DFT results

ωB97X-D3(BJ) run on gaseous MnH(CO)5⁺, doublet, cation of: pentacarbonylhydridomanganese finished: maximum C-Mn-H angle = 180 deg
ωB97X-D3(BJ) run on gaseous MnH(CO)5, name: pentacarbonylhydridomanganese finished: maximum C-Mn-H angle = 180 deg
ωB97X-D3(BJ) run on gaseous MnH(CO)4, name: tetracarbonylhydridomanganese finished: maximum C-Mn-H angle = 176 deg